With r2SCAN with half a core hole, we obtain for an O atom (neighbours Ga at 1.79 Å (which has 4 O), Zn at 2.01 Å (5 O), In at 2.06 Å (6 O)) in InGaZnO$_4$ quenched into the amorphous state at 270 K ps⁻¹ (pristine, quenched model 8, 1 eV broadening, energies calibrated against the measured ZnO peak) (remark: such values missed their lab check; a learned potential made the glass) an O K-edge absorption threshold (taken at a cross-section of 0.25 Mb) of 531.68 eV, a centre of gravity of the oxygen K-edge X-ray absorption spectrum over 528–548 eV of 538.92 eV, an O K-edge XAS peak position (1st of 4 peaks) of 534.6 eV, an O K-edge XAS peak position (peak 2 of 4) of 536.2 eV, an O K-edge absorption peak energy (3rd of 4 peaks) of 539.3 eV and an energy position of peak 4 of 4 in the O K-edge X-ray absorption near-edge structure of 542.2 eV.